DFT results

1. tungsten hemicarbide (P-31m, #162), Y dissolved, rich limits from the elemental reference phases or the onset of spontaneous vacancy formation, neglecting secondary compound phases: RPBE on r2SCAN geometries (remark: the same calculation in r2SCAN missed its lab check) equilibrium activation energy for diffusion by the W vacancy mechanism, relative to its most stable site (W-rich limit) 4.21 eV, Q (V_W mechanism, equilibrium, C-rich, from the most stable site) 4.16 eV
2. tungsten monocarbide (P-6m2, #187), Be dissolved, rich limits from the elemental reference phases or the onset of spontaneous vacancy formation, neglecting secondary compound phases: PBEsol on r2SCAN geometries (remark: the same calculation in r2SCAN missed its lab check; may not be converged with the cell's size; this route is in doubt) equilibrium activation energy for diffusion by the W vacancy mechanism, relative to its most stable site (W-rich limit) 13.24 eV, Q (V_W mechanism, equilibrium, C-rich, from the most stable site) 12.26 eV